GdCoC2 [Amm2] by r2SCAN → rigidity modulus 98 GPa, Young's modulus E 248 GPa
Mn2Fe2N [P4/mmm] by r2SCAN → rigidity modulus 99 GPa, Young's modulus E 249 GPa